[PBEsol] Zn2MgO3 (space group P3m1, #156), ε_biax = +1.5% in the (10-10) plane, all other strains zero: CBM effective mass = 0.21 m_e
[r²SCAN] CuNaO (space group I4/mmm, #139), (100) biaxial strain, ε = -4.5%: calculated band gap = 1.52 eV
[r²SCAN] layered perovskite Nb2LaLiO7 (space group I-4m2, #119): cell volume per atom = 13.5 A^3/atom
[PBEsol] GeTe, sheet, -0.5% biaxial strain in its plane: average nearest-neighbor distance = 2.697 Å, vertical distance between the top and bottom atoms = 3.053 Å, shortest bond length from Te to its first coordination sphere = 2.697 Å, longest Te–neighbour distance in the first coordination sphere = 3.073 Å